DFT results

gaseous WBr3⁻, quintet, anion of: tungsten tribromide by ωB97X-D3(BJ) → zero-point energy 0.052 eV
gaseous RhCp(OH2)⁺, doublet, cation of: aqua(cyclopentadienyl)rhodium by ωB97X-D3(BJ) → zero-point energy 2.967 eV
gaseous GeCl(NH2)3, name: triaminochlorogermane by ωB97X-D3(BJ) → zero-point energy 2.175 eV
gaseous BCl3(NCMe), name: (acetonitrile)trichloroboron by ωB97X-D3(BJ) → zero-point energy 1.523 eV
gaseous Mg(SiH3)Cl⁻, doublet, anion of: chloro(silyl)magnesium by ωB97X-D3(BJ) → zero-point energy 0.655 eV, lowest harmonic wavenumber 40 cm-1, highest harmonic wavenumber 2098 cm-1
gaseous Fe(CO)4(CNMe)⁻, doublet, in loosely held pieces, anion of: tetracarbonyl(methyl isocyanide)iron by ωB97X-D3(BJ) → zero-point energy 2.150 eV
gaseous AsO(OH)⁺, doublet, cation of: hydroxooxoarsenic by ωB97X-D3(BJ) → zero-point energy 0.432 eV
gaseous GaCl3(CO)⁺, doublet, cation of: carbonyltrichlorogallium by ωB97X-D3(BJ) → zero-point energy 0.309 eV, lowest harmonic wavenumber 61 cm-1, highest harmonic wavenumber 2377 cm-1
gaseous RuBr4⁻, quartet, anion of: ruthenium tetrabromide by ωB97X-D3(BJ) (remark: a ground state's spin is unsure) → zero-point energy 0.086 eV, lowest harmonic wavenumber 23 cm-1, highest harmonic wavenumber 282 cm-1
gaseous FeO⁺, sextet, cation of: iron monoxide by ωB97X-D3(BJ) → zero-point energy 0.053 eV, harmonic wavenumber 848 cm-1
gaseous Ni(CO)3(py), name: tricarbonyl(pyridine)nickel by ωB97X-D3(BJ) → zero-point energy 3.138 eV
gaseous Se(vinyl)2⁻, doublet, anion of: divinylselenium by ωB97X-D3(BJ) (remark: the ion is at best metastable) → zero-point energy 2.190 eV
gaseous MoO2I⁺, singlet, cation of: iododioxomolybdenum by ωB97X-D3(BJ) → zero-point energy 0.205 eV
gaseous AlFI, name: fluoroiodoaluminium by ωB97X-D3(BJ) → zero-point energy 0.083 eV
gaseous Si(NH3)⁻, quartet, in loosely held pieces, anion of: amminesilicon by ωB97X-D3(BJ) → zero-point energy 0.965 eV, lowest harmonic wavenumber 94 cm-1, highest harmonic wavenumber 3600 cm-1
gaseous SbF2Br, name: bromodifluoroantimony by ωB97X-D3(BJ) → zero-point energy 0.130 eV
gaseous Mo(SiH3)F5⁻, doublet, anion of: pentafluoro(silyl)molybdenum by ωB97X-D3(BJ) → zero-point energy 0.970 eV
gaseous BH3⁺, doublet, cation of: borane by ωB97X-D3(BJ) → zero-point energy 0.586 eV
gaseous Hf(SH)⁻, singlet, rearranged, anion of: (sulfanyl)hafnium by ωB97X-D3(BJ) → zero-point energy 0.142 eV
gaseous Mo(O)HCl, name: chlorohydridooxomolybdenum by ωB97X-D3(BJ) → zero-point energy 0.275 eV
gaseous CuCp(PF3)⁺, doublet, cation of: (cyclopentadienyl)(trifluorophosphine)copper by ωB97X-D3(BJ) → zero-point energy 2.498 eV
gaseous SiH2(SiMe3)⁺, singlet, cation of: dihydrido(trimethylsilyl)silicon by ωB97X-D3(BJ) → zero-point energy 3.469 eV
gaseous Ga(SH)3⁻, doublet, anion of: tris(sulfanyl)gallium by ωB97X-D3(BJ) → zero-point energy 0.738 eV, lowest harmonic wavenumber 76 cm-1, highest harmonic wavenumber 2748 cm-1
gaseous RuCl3⁺, triplet, cation of: ruthenium trichloride by ωB97X-D3(BJ) → zero-point energy 0.112 eV